{"formula": "CsGa₅Hg₄Se₁₂ (1-11)", "sg": "P1", "xc": "r2SCAN+rVV10", "surface formation energy [J/m2]": 0.4}
{"formula": "Au3Sb(NO2)4(NO3)16", "sg": "P-1", "case": "(1-10) surface", "xc": "r2SCAN+rVV10", "remark": "perhaps lowered by a distortion", "surface formation energy [J/m2]": 0.2}
{"formula": "Be₁₅CuO₁₆ (021)", "sg": "Cm", "xc": "r2SCAN", "surface formation energy [J/m2]": 1.4}
{"formula": "CdHg₄SSe₄ (152)", "sg": "Imm2", "xc": "r2SCAN", "surface formation energy [J/m2]": 0.2}
{"formula": "Sc4TaRu5", "sg": "P4/mmm", "case": "(215) surface", "xc": "r2SCAN+rVV10", "surface formation energy [J/m2]": 2.7}
{"formula": "Bi₁₆Mg₇O₄₈Pd (100)", "sg": "Fmmm", "xc": "r2SCAN", "surface formation energy [J/m2]": 1.0}
{"formula": "SrCaO2", "sg": "I41/amd", "case": "(001) surface", "xc": "r2SCAN", "surface formation energy [J/m2]": 0.7}
{"formula": "AlC₃La₃ (201)", "sg": "Pmma", "xc": "r2SCAN+D4", "surface formation energy [J/m2]": 1.2}
{"formula": "tricalcium tellurate (Ca₃TeO₆)", "sg": "R-3", "case": "(21-34) surface plane", "xc": "r2SCAN", "surface formation energy [J/m2]": 1.2}
{"formula": "In5SnSb3Te", "sg": "C2221", "case": "(130) surface", "xc": "r2SCAN+rVV10", "surface formation energy [J/m2]": 0.6}
{"formula": "NdAsTe", "sg": "Pnma", "case": "(101) surface", "xc": "r2SCAN+rVV10", "surface formation energy [J/m2]": 0.9}
{"formula": "As₂Pt₂Sr (10-1)", "sg": "P2₁/c", "xc": "r2SCAN", "surface formation energy [J/m2]": 0.7}